DFT-PBEsol predicts that the Sn2SiGe3(100) surface (Imm2) (6.3 Å film, hydrogen-capped) has an ionisation energy of 4.51 eV.
DFT-PBEsol predicts that C substituting for N in Mg4HfN4 (P-43m) (1 in 16) has an energy of substitution of 4.27 eV.
r2SCAN+SOC gives Al2GaSrSi (P-3m1) a DOS within ~0.4 eV of E_F of 0.295 states/eV per atom.
HSEsol predicts that the (0001) surface of MoSn2 (P6222) (12.3 Å film) has a theoretical band gap of 0.00 eV.